{"compound": "Fe3Ni", "space_group": "R-3m, #166", "system": "(0001) face, slab thickness = 6.5 Å", "method": "r2SCAN", "E_vac − EF [eV]": 3.85}
{"compound": "BiSbSe2Te", "space_group": "P21/m, #11", "method": "LAK", "me* [m₀]": 0.17}
{"compound": "Cd3MgSSeTe2", "space_group": "Cm, #8", "method": "r2SCAN", "shear sound speed (polycrystalline) [km s⁻¹]": 1.760, "elastic Debye temperature θD [K]": 189.2}
{"compound": "Pt3Se7TeZr", "space_group": "P3m1, #156", "system": "neutral vacancy on the platinum sublattice (V(Pt)) (site 3 of 3), cell size N_atoms = 36", "method": "GFN1-xTB (tight binding)", "average DOS within approximately ±0.4 eV of the Fermi level [states/eV per atom]": 0.524}
{"compound": "NiPt3RhW", "space_group": "Cmcm, #63", "method": "r2SCAN", "a-axis length [Å]": 2.750, "b [Å]": 14.09, "c lattice constant [Å]": 8.871, "density [g/cc]": 17.98, "avg. NN distance rNN [Å]": 2.666, "shortest interatomic contact [Å]": 2.652}
{"compound": "rock-salt PbSe", "space_group": "Fm-3m, #225", "system": "neutral argon in an interstitial position (Ar(i)), 32-atom supercell, Pb-rich conditions", "method": "vdW-DF3-opt1", "remark": "doubtful: it includes the strain energy of another functional's geometry", "E_f [eV]": 2.53}
{"compound": "As2In5N2P", "space_group": "Cm, #8", "system": "antimony on the arsenic site (Sb(As)), 1/6 substitution", "method": "r2SCAN", "a-axis length [Å]": 6.812, "b [Å]": 20.28, "c lattice constant [Å]": 3.966, "mean dopant–neighbour distance over the 4 closest atoms [Å]": 2.741, "volumetric strain based on volume per atom [%]": 1.481}
{"compound": "InMoO4", "space_group": "P21/c, #14", "system": "(001) face, slab thickness = 3.6 Å", "method": "PBEsol+SOC", "electron affinity χ [eV]": 4.49}
{"compound": "FHSr", "space_group": "P4/nmm, #129", "system": "(100) face, slab thickness = 14.3 Å", "method": "LDA", "theoretical smallest direct gap [eV]": 2.656}
{"compound": "Ca2GaMnO5", "space_group": "Cm, #8", "method": "HSE06", "average DOS within approximately ±0.4 eV of the Fermi level [states/eV per atom]": 0.015, "largest atomic spin magnetic moment [μB]": 3.479}
{"compound": "Nb6CN2", "space_group": "P-31m", "system": "(10-10) surface, 18.4 Å film", "method": "PBEsol", "average DOS within approximately ±0.2 eV of the Fermi level [states/eV per atom]": 0.562}
{"compound": "W2Mo2S7Te", "space_group": "Pm", "system": "I substituting for Te, 1 in 4", "method": "r²SCAN+D3(BJ)", "substitution energy [eV]": 1.09}
{"compound": "Ta3NbMo4", "space_group": "Im-3m", "method": "PET-OMat-S (machine-learned potential)", "bulk modulus K [GPa]": 219}
{"compound": "BeMgSe2", "space_group": "Cm, #8", "system": "(010) face, slab thickness = 5.8 Å", "method": "HSE06", "avg. NN distance rNN [Å]": 2.270, "z_max − z_min of the slab's atomic positions [Å]": 4.269, "shortest interatomic contact [Å]": 2.138}
{"compound": "AlGa3S6", "space_group": "Cm, #8", "method": "r²SCAN+D3(BJ)", "theoretical band gap [eV]": 3.15}
{"compound": "CaLa3Te4", "space_group": "P63/mmc, #194", "system": "neutral interstitial lanthanum (La(i)), 64 atoms per supercell, pure elements as reference", "method": "PBEsol", "remark": "doubtful", "E_f [eV]": 1.89}
{"compound": "AgPdZr4", "space_group": "P4/mmm, #123", "system": "(110) face, slab thickness = 9.3 Å", "method": "r2SCAN", "average DOS within approximately ±0.2 eV of the Fermi level [states/eV per atom]": 1.013}
{"compound": "6H-I2Pb", "space_group": "P3m1, #156", "system": "ultrathin sheet, layer count 3", "method": "rev-vdW-DF2", "electron affinity χ [eV]": 4.09}
{"compound": "LaSe2", "space_group": "P21/c, #14", "system": "(001) face, slab thickness = 8.4 Å", "method": "r2SCAN", "avg. NN distance rNN [Å]": 2.737, "z_max − z_min of the slab's atomic positions [Å]": 6.754, "shortest interatomic contact [Å]": 2.443}
{"compound": "Au2PdSn6", "space_group": "C2/m, #12", "method": "HSE06", "theoretical band gap [eV]": 0.00}
{"compound": "Cu2Se2SiTe2Zn", "space_group": "Fmm2, #42", "system": "neutral tellurium-on-silicon antisite (Te(Si)), 32 atoms per supercell, pure elements as reference", "method": "PET-OMAD-S (machine-learned potential)", "E_f [eV]": 1.74}
{"compound": "Hf2PtS3Se3", "space_group": "Cm", "method": "r²SCAN+D3(BJ)", "hole effective mass (harmonic mean over directions) [m₀]": 0.422}
{"compound": "YRuPdSi2", "space_group": "I-4m2", "system": "Ga substituting for Si, 1 in 10", "method": "r2SCAN", "a-axis length [Å]": 4.072, "c lattice constant [Å]": 10.06, "mean dopant–neighbour distance over the 5 closest atoms [Å]": 2.485, "volumetric strain based on volume per atom [%]": 0.896}
{"compound": "BInN2", "space_group": "I-42d, #122", "method": "PBEsol", "bulk modulus K [GPa]": 231}